DFT results

Calculations on fluorine atom replacing sulfur in a free-standing 2H-MoS2 monolayer with r2SCAN+rVV10 (remark: a lower bound, as the guest's own compounds aren't counted; not checked against measurements) yield a formation energy when neutral (Mo-rich, with F from F2 gas) of -2.04 eV and a formation energy when neutral (S-rich, with F from F2 gas) of -0.65 eV.
With HSE06 hybrid DFT, we obtain for Nb_Mo–H_ad complex in free-standing monolayer 2H-MoSe2 (remark: the same atoms are lower as another defect; not checked against measurements) a formation energy when neutral (from bcc Nb, H2 gas and bcc Mo) of -0.11 eV.
Calculations on gold ad-atom on a single freestanding sheet of 2H-phase WS2 with HSE06 hybrid DFT (remark: not checked against measurements) yield a formation energy when neutral (from fcc Au) of 2.54 eV.
Calculations on iron atom replacing selenium in a free-standing 2H-WSe2 monolayer with r2SCAN+rVV10 (remark: not checked against measurements) yield a formation energy when neutral (from bcc Fe and solid Se) of 4.06 eV.